Computed values

1. Zr₃VC₄ (Cmmm): HSE06 lowest optical phonon at the zone centre (negative if imaginary) 63.05 cm⁻¹
2. In₃Te₄ (R-3m), uniaxial strain ε = -0.75% along [1-100]: rVV10 lowest optical phonon at the zone centre (negative if imaginary) 13.28 cm⁻¹
3. AgMnO2 (C2/m): HSE06 (remark: not the ground state) lowest optical phonon at the zone centre (negative if imaginary) 82.31 cm⁻¹
4. LaBiAl2O6 (Imm2), +1.5% uniaxial strain along [100]: PBEsol (remark: doubtful: this method may have relaxed the cell to another structure than the given one) lowest optical phonon at the zone centre (negative if imaginary) 12.70 cm⁻¹
5. InGa₄Sb₅ (R3m), biaxially strained by +1.2% in the (0001) plane: PBEsol lowest optical phonon at the zone centre (negative if imaginary) 28.61 cm⁻¹
6. Hf₄SeS (P-6m2): PET-MAD-S 1.6 (machine-learned potential) lowest optical phonon at the zone centre (negative if imaginary) 71.96 cm⁻¹
7. Mg₃VO₄ (P2/c): PBEsol lowest optical phonon at the zone centre (negative if imaginary) 126.4 cm⁻¹
8. Lu₂AgP₂O (C2/m): MACE-MPA-0 (machine-learned potential) lowest optical phonon at the zone centre (negative if imaginary) 72.95 cm⁻¹
9. Rh₂CuPb (Fm-3m): r²SCAN lowest optical phonon at the zone centre (negative if imaginary) 148.5 cm⁻¹
10. K₂AcScSe₄ (P2/m), cell parameters taken from K₂AcYSe₄: PBEsol lowest optical phonon at the zone centre (negative if imaginary) 58.49 cm⁻¹, mean electronic relative permittivity 5.811, long-wavelength refractive index (mean over directions) 2.411
11. Rb2TiCl4Br2 (I4/mmm), +2.4% biaxial strain in the (001) plane, other dimensions held: PET-OMat-S+D3(BJ) (machine-learned potential) lowest optical phonon at the zone centre (negative if imaginary) 19.48 cm⁻¹
12. Ti₃RuCd₂ (P4/mmm): PBEsol lowest optical phonon at the zone centre (negative if imaginary) 78.96 cm⁻¹